Ga4 Ir3 Mn1 (space group Im-3m, no. 229)
functional: PBEsol
remark: not the ground state
DOS near E_F (about ±0.2 eV): 0.528 states/eV per atom
spin polarization P close to the Fermi level: -64.21 %
highest spin moment of any atom: 1.260 μ_B